Calculated properties

crystal & system & method & remark & zero-point correction to the forward barrier (with hydrogen) [eV] & zero-point correction to the forward barrier (with deuterium) [eV] & zero-point correction to the reverse barrier (with hydrogen) [eV] & zero-point correction to the reverse barrier (with deuterium) [eV] & zero-point correction to the reaction energy (with hydrogen) [eV] & zero-point correction to the reaction energy (with deuterium) [eV] \\
\hline
a Si dangling bond (backed by two O and one Si) near the interface of SiO2 on Si(110) & 1.4 Å into the amorphous SiO2 from interface 1, total charge 0, reaction: Si-H + HF → Si-F + H2 & r2SCAN & one path at one site in one model; the products have a lower arrangement; only H's modes are counted; not checked against measurements & -0.136 & -0.097 & -0.027 & -0.019 & -0.110 & -0.078 \\